Computed values

PBE0-D3(BJ)//ωB97X-D3(BJ) gives the gas-phase dissociative electron attachment e⁻ + GeMeCl2 → GeCl2⁻ + CH3 (remark: not checked against measurements) a thermochemical onset at 0 K of -0.17 eV.

r2SCAN-D4//ωB97X-D3(BJ) predicts that ion-pair production in the gas phase (e + CoI(CO) → Co(CO)⁺ + I⁻ + e) (remark: not checked against measurements) has a thermochemical onset at 0 K of 7.74 eV.